Computed values

Q: What does r²SCAN-D4//ωB97X-D3(BJ) give for the gas-phase dissociative ionization e⁻ + Ta(NtBu)(NMe2) → Ta(NtBu) + NMe2⁺ + 2 e⁻ (remark: not checked against measurements; a ground state's spin is unsure; the ion is taken intact, though it has a lower isomer)?
A: The thermochemical threshold at 0 K is 12.36 eV.